First-principles data

CaLa2Ru (C2/m), (100) surface, 12.6 Å film; HSE06; DOS within ~0.2 eV of EF 0.514 states/eV per atom
MgYScAl(110) surface (F-43m), 10.0 Å film; PBEsol; DOS within ~0.2 eV of EF 0.983 states/eV per atom